Computed values

According to DFT (PBEsol), the (010) surface of La3Rh2In3 [C2/m] (4.8 Å film) has a density of states within about 0.2 eV of the Fermi level of 0.960 states/eV per atom.

At the HSE03 level, a film, in (110) orientation, of RaTe (approximately 13 Å thick, with Sr on the outermost Ra sites) shows a calculated smallest direct gap of 1.813 eV.